{"formula": "PdAuSe₄", "sg": "No. 10", "xc": "r²SCAN, with independent particles", "film k at 193 nm": 1.63, "n (film, λ = 193 nm)": 1.53}
{"formula": "Mg₂CoAl₈", "sg": "No. 123", "xc": "G0W0 from r²SCAN", "G0W0 quasiparticle lifetime of electrons 2 eV above the Fermi level [fs]": 10.6, "inelastic mean free path of electrons at 2 eV from one-shot GW [nm]": 9.2, "inelastic mean free path of electrons at 5 eV from one-shot GW [nm]": 2.4, "G0W0 hole lifetime at 2 eV [fs]": 5.8, "hole λ_inel (2 eV, G₀W₀) [nm]": 2.3}
{"formula": "Ge₇Si₂₅", "sg": "No. 1", "case": "(2̄12) surface plane", "xc": "r²SCAN", "remark": "may be polar", "surface energy per unit area [J/m²]": 1.55}
{"formula": "Hf₂ZrSnN", "sg": "No. 63", "xc": "r²SCAN", "bulk modulus K [GPa]": 154}
{"formula": "PrLuO₃ perovskite", "xc": "r²SCAN", "lattice thermal conductivity along the a axis at room temperature from the Boltzmann transport equation with r2SCAN [W/(m·K)]": 2.74, "component of the lattice thermal conductivity tensor along b at room temperature (DFT-r2SCAN, BTE) [W/(m·K)]": 2.72, "r2SCAN BTE lattice thermal conductivity along c at room temperature [W/(m·K)]": 2.49, "phonon mean free path at which the normalized cumulative κL reaches 0.5 (BTE with r2SCAN, T = 300 K) [nm]": 40.5, "isotropic average of the lattice thermal conductivity tensor at room temperature without isotopic disorder (phonon Boltzmann equation, r2SCAN meta-GGA) [W/(m·K)]": 2.66, "four-phonon contribution to the total scattering rate of heat-carrying phonons at room temperature (BTE, r2SCAN) [%]": 18.6}
{"formula": "Nb₂PtTe₆", "sg": "No. 12", "case": "(201̄) surface plane", "xc": "r²SCAN+rVV10", "vacuum work function [eV]": 4.78}
{"formula": "Nb₈Re", "sg": "No. 139", "case": "(110) surface plane", "xc": "r²SCAN", "vacuum work function [eV]": 4.58}
{"formula": "TmZr₂Pb", "sg": "No. 63", "xc": "isotropic Eliashberg theory in r²SCAN", "Tc (iso. Eliashberg, r2SCAN) [K]": 0.0}
{"formula": "Cu₃TaTe₃S", "sg": "No. 160", "case": "(213̄1) surface plane", "xc": "r²SCAN+rVV10", "surface energy per unit area [J/m²]": 0.73}
{"formula": "Cu₃Ru₄O₁₂", "sg": "No. 204", "xc": "r²SCAN", "magnetic moment [μB per atom]": 0.37}
{"formula": "CaCd₃Se₄", "sg": "No. 121", "xc": "r²SCAN+rVV10", "bulk modulus K [GPa]": 48}
{"formula": "SrHgS₂", "sg": "No. 166", "xc": "HSE06", "calculated minimum vertical gap between the valence and conduction bands [eV]": 3.84, "crystallographic density Dx [g/cm³]": 4.28, "ΔE vs. competing phases [meV per atom]": 36}